Computed values

| Formula | System | Theory | Remark | Result |
|---|---|---|---|---|
| wet-etch step in which HF in water breaks the Ge-O bond of the GeO2 cluster model GeCl3-OGeH3 | 3 additional explicit H₂O, etchant at 1 mol L⁻¹, associative reaction path | LC-ωPBE-D3(BJ)/SMD//B3LYP-D4 | this method missed its lab check | Gibbs energy change ΔG for forming the prereaction complex from the separated reactants at 25 °C 32.9 kJ/mol; Gibbs free energy of the first transition state (Ge-F bond formation and 2 H transfers) relative to the separated reactants at 25 °C 43.6 kJ/mol; free-energy difference at 25 °C (first intermediate, an adduct, minus separated reactants) 23.8 kJ/mol; ΔG‡ of TS2 (Ge–O bond making with H transfer, 25 °C) measured from the separated reactants 47.7 kJ/mol; ΔG of the second intermediate vs. separated reactants (adduct, 25 °C) 12.9 kJ/mol; Gibbs free energy of TS3 (Ge-O bond cleavage and H transfer) relative to the separated reactants at 25 °C 47.9 kJ/mol |
| aqueous oxidation of the Si-Si bond of Si(OH)3-SiH3 (a cluster model of silicon) by H2O2 with H3O⁺ | 3 additional explicit water molecules, 1 M preassociated etchant, stepwise oxidation | PBE0-D3(BJ)/SMD//B3LYP-D4 | this method missed its lab check | Gibbs energy change ΔG for forming the prereaction complex from the separated reactants at 25 °C 9.5 kJ/mol; Gibbs free energy of the first transition state (Si-O bond formation and 2 H transfers) relative to the separated reactants at 25 °C 66.6 kJ/mol; ΔG(INT) vs. separated reactants (adduct, 25 °C) 59.5 kJ/mol; ΔG(TS2) vs. separated reactants (Si–O forming, Si–Si and O–O breaking, 2 H transfers, 25 °C) 77.7 kJ/mol; ΔG of the product complex vs. separated reactants (25 °C) -524.0 kJ/mol |
| wet-etch step in which HF in water breaks the In-Sb bond of the InSb cluster model InCl2(H2O)-SbH2 | plus 3 explicit H2O, etchant conc. 1 M, route beginning with attachment of the incoming group to the metal | ωB97M-V/SMD//B3LYP-D4 | this method missed its lab check; includes the metal's uptake of water; the metal may hold too few waters | Gibbs energy change ΔG for forming the prereaction complex from the separated reactants at 25 °C 11.4 kJ/mol; Gibbs energy of activation Δ‡G for TS1 measured from the isolated reactants (formation of the In-F bond, 25 °C) 31.3 kJ/mol; ΔG of the first intermediate (bond unbroken, new non-aqua ligand on the metal) vs. separated reactants at 25 °C 17.9 kJ/mol; ΔG‡(TS2, H transfer) measured from the separated reactants at 25 °C 100.6 kJ/mol; G(INT2) − G(separated reactants) at 25 °C (bond intact, new non-aqua ligand on the metal) 44.4 kJ/mol; ΔG of the product complex vs. separated reactants (25 °C) 32.1 kJ/mol |
| the aqueous cleavage of the Si-O bond of Si(OSiH3)2(OH)-OSiH3 (a cluster model of SiO2) by H2O2 (keeping its O-O bond) | 3 further explicit waters, etchant at 1 mol/L, associative path | ωB97M-V/SMD//B3LYP-D4 | this method missed its lab check | Gibbs energy change ΔG for forming the prereaction complex from the separated reactants at 25 °C 25.4 kJ/mol; free-energy difference at 25 °C (first intermediate, an adduct, minus separated reactants) 74.0 kJ/mol; ΔG‡(TS2, H transfer) measured from the separated reactants at 25 °C 84.6 kJ/mol; ΔG of the second intermediate vs. separated reactants (adduct, 25 °C) 81.1 kJ/mol; Gibbs free energy of TS3 (Si-O bond cleavage) relative to the separated reactants at 25 °C 84.4 kJ/mol; ΔG of the product complex vs. separated reactants (25 °C) 46.6 kJ/mol |
| the aqueous cleavage of the Si-N bond of Si(OSiH3)2(NH2)-NHSiH3 (a cluster model of silicon oxynitride) by water (helped by H3PO4) | 3 further explicit waters, etchant at 1 mol/L, associative path | r2SCAN-D4/SMD//B3LYP-D4 | this method missed its lab check | Gibbs energy change ΔG for forming the prereaction complex from the separated reactants at 25 °C 3.9 kJ/mol; Gibbs energy of activation Δ‡G for TS1 measured from the isolated reactants (formation of the Si-O bond, 25 °C) 14.3 kJ/mol; free-energy difference at 25 °C (first intermediate, an adduct, minus separated reactants) -26.7 kJ/mol; ΔG‡(TS2, H transfer) measured from the separated reactants at 25 °C 9.2 kJ/mol; ΔG of the second intermediate vs. separated reactants (adduct, 25 °C) -20.2 kJ/mol; ΔG(isolated reactants → TS3) at 25 °C with the Si-O bond forming in TS3 7.7 kJ/mol |
| neutral Ga–As bond hydrolysis in Ga(OH)2(H2O)–AsH2 (GaAs cluster model) in water | hydrolytic cleavage in neat water with 3 additional explicit waters | LC-ωPBE-D3(BJ)/SMD//B3LYP-D4 | this method missed its lab check; includes the metal's uptake of water; the metal may hold too few waters | Gibbs energy change ΔG for forming the prereaction complex from the separated reactants at 25 °C 0.3 kJ/mol; Gibbs free energy of the first transition state (H transfer) relative to the separated reactants at 25 °C 61.0 kJ/mol; Gibbs free energy of the intermediate (bond intact, no new ligand other than water on the metal) relative to the separated reactants at 25 °C 13.8 kJ/mol; ΔG of the product complex vs. separated reactants (25 °C) -3.3 kJ/mol |
| reaction of OH⁻ with the cyclic Si(OH)2O(SiH2O)2 cluster in water (strained SiO2 model, breaking the Si–O bond of Si(OH)2-O) | 3 additional explicit H₂O, etchant at 1 mol L⁻¹, associative reaction path | PBE0-D3(BJ)/SMD//B3LYP-D4 | this method missed its lab check | Gibbs energy change ΔG for forming the prereaction complex from the separated reactants at 25 °C -18.0 kJ/mol; Gibbs free energy of the first transition state (Si-O bond formation and 2 H transfers) relative to the separated reactants at 25 °C 42.8 kJ/mol; ΔG(INT) vs. separated reactants (adduct, 25 °C) 6.4 kJ/mol; Gibbs energy at 25 °C of the second transition state, where the silicon–oxygen bond breaks, referenced to infinitely separated reactants 19.7 kJ/mol; ΔG of the product complex vs. separated reactants (25 °C) -32.6 kJ/mol |
| breaking of the Si-O bond in a cluster model of SiO2, Si(OH)3-OSiH3, on reaction with HF2⁻ in the aqueous phase | no further explicit waters, etchant at 1 mol/L, associative path | r2SCAN-D4/SMD//B3LYP-D4 | this method missed its lab check; with so few waters the separated reactants lie too high, so the etchant seems too reactive | Gibbs energy change ΔG for forming the prereaction complex from the separated reactants at 25 °C -15.2 kJ/mol; Gibbs energy of activation Δ‡G for TS1 measured from the isolated reactants (formation of the Si-F bond, 25 °C) 22.1 kJ/mol; ΔG(INT) vs. separated reactants (adduct, 25 °C) 7.9 kJ/mol; free energy of the second transition state (Si–O bond breaking and hydrogen transfer) with respect to the isolated reactants at 25 °C 19.6 kJ/mol; ΔG of the product complex vs. separated reactants (25 °C) -18.3 kJ/mol |